Within PBEsol, RbAgSe (space group P4/nmm) is found to have a volume of 27.1 Å³/atom. Within r²SCAN, WCo (space group P4/mmm, tetragonal) is found to have a bulk modulus of 305 GPa. Ba$_{3}$Pd$_{3}$Zn$_{3}$Ga$_{2}$Si (space group Cm, monoclinic) was studied in r²SCAN, where its density of states within about 0.4 eV of the Fermi level equals 0.561 states/eV per atom and its highest zone-centre vibration of the computed cell equals 299.6 cm⁻¹. Sn$_{5}$SSe$_{4}$ (space group C2/m, monoclinic) was studied in r²SCAN (remark: without LO-TO splitting), where its highest zone-center phonon equals 170 cm-1. NiSn2 (space group Fm-3m) was studied in AM05, where its theoretical band gap equals 0.00 eV. La$_{3}$RuZn$_{2}$ (space group P4/mmm, tetragonal) was studied in rev-vdW-DF2, where its theoretical band gap equals 0.00 eV. Pt$_{2}$Cu$_{3}$ (space group R-3m, rhombohedral) (biaxially strained by +2.4% in the (0001) plane) was studied in vdW-DF3-opt1, where its density of states within about 0.2 eV of the Fermi level equals 0.405 states/eV per atom, its energy relative to the unstrained cell equals 13.46 meV/atom and its mean in-plane stress, positive in tension equals 7.472 GPa. Within AM05, TaRuSi (space group Cmcm, orthorhombic) (remark: doubtful: it includes the strain energy of another functional's geometry) is found to have a formation energy of -0.59 eV/atom.